Calculations on ZrNbGe2Sb2 [P4mm] (-3% biaxial strain in the (001) plane) with MACE-MPA-0 (machine-learned potential) (remark: without LO-TO splitting) yield a highest optical phonon frequency at Γ of 253 1/cm.
Calculations on RbGeAs [P3m1] with PET-OMat-S (machine-learned potential) (remark: without LO-TO splitting) yield a highest optical phonon frequency at Γ of 233 1/cm.
With r²SCAN, we obtain for CaCoGeSi2 [I4mm] (remark: without LO-TO splitting) a highest optical phonon frequency at Γ of 394 1/cm.
With r²SCAN, we obtain for c-Zr3N4 (biaxial ε∥ = +0.5%, (110) plane) (remark: without LO-TO splitting) a highest optical phonon frequency at Γ of 674 1/cm.